- tetragonal Al2 La4 O1 (I4/mmm), [110], [001] shear strain component = +3.6%: r2SCAN meta-GGA density of states within about 0.2 eV of the Fermi energy 0.700 states/eV per atom, E(ε) − E(0) 1.605 meV atom⁻¹, shear stress component 0.479 GPa
- tetragonal Bi4 Cu1 Pd3 Sr2 (P-4m2): HSE06 hybrid DFT density of states within about 0.2 eV of the Fermi energy 0.388 states/eV per atom
- tetragonal Au2 La3 (I4/mmm): r²SCAN+SOC density of states within about 0.2 eV of the Fermi energy 0.847 states/eV per atom
- RuSnPb (Ima2): DFT (PBEsol) density of states within about 0.2 eV of the Fermi energy 0.768 states/eV per atom
- orthorhombic Ge1 La6 Pb2 (Amm2): DFT-LDA density of states within about 0.2 eV of the Fermi energy 0.915 states/eV per atom
- tetragonal Ge1 N4 Si2 Zn1 (I-4): DFT (PBEsol) density of states within about 0.2 eV of the Fermi energy 0.110 states/eV per atom
- AlAs (Cmcm): vdW-DF2 (remark: doubtful) density of states within about 0.2 eV of the Fermi energy 0.547 states/eV per atom, average Fermi velocity 5.028 10⁵ m/s
- InB3P3As (Cm), at 4 GPa: DFT (PBEsol) density of states within about 0.2 eV of the Fermi energy 0.076 states/eV per atom
- tetragonal Mn1 Nd2 Re1 Si2 (P-4m2), fixed Nd2MnReGe2 cell: DFT (PBEsol) density of states within about 0.2 eV of the Fermi energy 2.696 states/eV per atom, spin polarization P close to the Fermi level 67.21 %, highest spin moment of any atom 3.080 μB
- tetragonal Co1 Ga1 Ge1 (P4/nmm), +1.2% biaxial strain parallel to (001): rSCAN density of states within about 0.2 eV of the Fermi energy 0.312 states/eV per atom, spin polarization P close to the Fermi level 10.99 %, highest spin moment of any atom 0.733 μB
- tetragonal Ni2 Rh1 W1 (I4/mmm), -1.5% biaxial strain parallel to (100): r²SCAN+rVV10 (remark: doubtful: the average over energy may be far from the value at the Fermi level itself, and can even change the other way) density of states within about 0.2 eV of the Fermi energy 0.678 states/eV per atom
- tetragonal Gd1 Ni1 P2 (P4/nmm): EV93 density of states within about 0.2 eV of the Fermi energy 0.734 states/eV per atom, spin polarization P close to the Fermi level -12.62 %, highest spin moment of any atom 6.772 μB
- NbRuO4 (Cmmm), on the lattice of NbGeO4: PBEsol+SOC density of states within about 0.2 eV of the Fermi energy 0.511 states/eV per atom, highest spin moment of any atom 0.648 μB, maximum on-site orbital magnetic moment (absolute value) 0.010 μB
- orthorhombic Cu2 Fe3 Pt3 (Cmmm), fixed Ni3Fe3Cu2 cell: HSE12s (remark: doubtful: the cell isn't fully relaxed) density of states within about 0.2 eV of the Fermi energy 0.352 states/eV per atom, spin polarization P close to the Fermi level -51.37 %, highest spin moment of any atom 3.598 μB
- tetragonal Ag2 Al1 H5 (P4/mmm), fixed Na2AlH5 cell: DFT (PBEsol) density of states within about 0.2 eV of the Fermi energy 0.072 states/eV per atom
- tetragonal Bi5 In1 Sr2 (I4/mmm): PBEsol+D3(BJ) density of states within about 0.2 eV of the Fermi energy 0.558 states/eV per atom
- hexagonal Mo2 Pt1 Se4 Te2 (P-6m2): DFT (PBEsol) density of states within about 0.2 eV of the Fermi energy 0.250 states/eV per atom
- rhombohedral Cr1 Ta3 Zr2 (R-3m), +2.4% uniaxial deformation along [1-100]: WC density of states within about 0.2 eV of the Fermi energy 1.492 states/eV per atom
- ZrNi7 (P-6m2): PBEsol+SOC density of states within about 0.2 eV of the Fermi energy 1.572 states/eV per atom, highest spin moment of any atom 0.268 μB, maximum on-site orbital magnetic moment (absolute value) 0.031 μB
- GeSb2Se2Te2 (R-3m), at 0.5 GPa: DFT (PBEsol) density of states within about 0.2 eV of the Fermi energy 0.432 states/eV per atom
- monoclinic N3 W2 Zr2 (C2/m), -1.6% uniaxial deformation along [100]: HSE06 hybrid DFT density of states within about 0.2 eV of the Fermi energy 0.180 states/eV per atom, E(ε) − E(0) 3.107 meV atom⁻¹, uniaxial stress σ (positive in tension) -5.369 GPa
- orthorhombic B4 Ta1 W3 (Amm2): r2SCAN meta-GGA density of states within about 0.2 eV of the Fermi energy 0.318 states/eV per atom
- NiRh7Pd2 (C2), +0.8% biaxial strain in the (001) plane: r2SCAN meta-GGA density of states within about 0.2 eV of the Fermi energy 1.365 states/eV per atom, spin polarization P close to the Fermi level -2.95 %, highest spin moment of any atom 0.983 μB
- In2Ga2PSb3 (P4mm): HSE06 hybrid DFT (remark: doubtful: the cells may differ in a second way, such as a distortion that only some of them made, so their differences needn't come from the stated change) density of states within about 0.2 eV of the Fermi energy 0.420 states/eV per atom
- Ta2NbRu3 (P4/mmm): DFT (PBEsol) density of states within about 0.2 eV of the Fermi energy 0.760 states/eV per atom
- orthorhombic Bi1 Pd4 Sb1 Sn2 (F222): DFT (PBEsol) density of states within about 0.2 eV of the Fermi energy 0.459 states/eV per atom
- rhombohedral Ca1 Se2 Y1 (R-3m): vdW-DF2 density of states within about 0.2 eV of the Fermi energy 0.446 states/eV per atom, average Fermi velocity 5.332 10⁵ m/s
- trigonal Au1 Pt2 Sr6 (P-31m), +2.4% biaxial strain parallel to (0001): r2SCAN meta-GGA (remark: doubtful: the k-mesh, or the interpolation on it, may be too coarse) density of states within about 0.2 eV of the Fermi energy 0.521 states/eV per atom
- hexagonal N2 Pb1 Si1 Ti4 (P-6m2): BEEF-vdW density of states within about 0.2 eV of the Fermi energy 0.718 states/eV per atom
- cubic Cr2 Ru1 (Fd-3m), at a pressure of 3 GPa: DFT (PBEsol) density of states within about 0.2 eV of the Fermi energy 0.753 states/eV per atom
- NbMoRu2Co4 (Cmmm): r2SCAN meta-GGA density of states within about 0.2 eV of the Fermi energy 0.825 states/eV per atom
- tetragonal Cd1 Ni6 Ta1 (P4/mmm), -1% biaxial strain parallel to (001): BEEF-vdW density of states within about 0.2 eV of the Fermi energy 0.861 states/eV per atom, E(ε) − E(0) 1.924 meV atom⁻¹, avg. in-plane stress (+ = tension) -2.316 GPa